Calculated properties

Crystal; Symmetry; System; Functional; Result
ZrV6MnFe; Cm; -; GGA-PBEsol; "density of states within about 0.4 eV of the Fermi level 1.030 states/eV per atom; shear modulus (Hill average) 51.11 GPa; Young's modulus (Hill average) 141.1 GPa; highest zone-centre vibration of the computed cell 306.6 cm⁻¹; energy of mixing from ZrV6Mn2 and ZrV6Fe2 in the C2/m structure -1.272 meV/atom; Poisson's ratio (Hill average) 0.381"
Y4Au5In; P4/mmm; -; SCAN+rVV10; density of states within about 0.4 eV of the Fermi level 0.501 states/eV per atom
trigonal NbWS3Se; P3m1; neutral vacant sulfur site (Va_S) (site 1 of 6), cell size N_atoms = 48; HSE; density of states within about 0.4 eV of the Fermi level 0.337 states/eV per atom
Ti5WRu4; P4/mmm; neutral Ti-on-W antisite, 40-atom cell; r²SCAN; density of states within about 0.4 eV of the Fermi level 0.475 states/eV per atom